Compound & Space group & System & Functional & Remark & Result \\
\hline
B1 zinc oxide & - & [110]–[001] shear strain: +3% & r²SCAN & - & strain energy 2.731 meV/atom; shear stress 2.840 GPa \\
AuCuSn2 & P-3m1 & -3% uniaxial strain along [0001] & optB88-vdW & doubtful & strain energy 7.333 meV/atom \\
LaScSi$_2$O$_7$ & C2 & -3% biaxial strain in (001), no Poisson relaxation & GGA-PBE & doubtful & strain energy 24.92 meV/atom \\
titanium dioxide-II & - & +0.5% (010) biaxial strain & Buckingham (force field) & - & strain energy 0.597 meV/atom; mean in-plane stress σ$_∥$ (positive = tensile) 1.883 GPa \\
NaGeNO & Pca2$_1$ & [001]–[010] shear strain: +1.5% & GGA-PBEsol & - & strain energy 0.384 meV/atom; shear stress 0.626 GPa \\
Al$_2$CTe & R3m & [1$\bar{1}$00]–[0001] shear strain: +4.5% & GGA-PBEsol & - & strain energy 2.089 meV/atom; shear stress 0.746 GPa \\
BiSbSTe$_2$ & - & two-dimensional (2D) nanosheet, +1% equibiaxial in-plane strain & revPBE & - & strain energy 1.659 meV/atom; average in-plane stress σ$_{2D}$ (+ tensile, − compressive) 0.755 N/m \\
NbCr$_2$RuCN & Pm & -1% (001) biaxial strain & SevenNet-0 (machine-learned potential) & doubtful: it relaxed to a cell whose proportions differ from the given one's by over 8% & strain energy 1.918 meV/atom; mean in-plane stress σ$_∥$ (positive = tensile) -2.656 GPa \\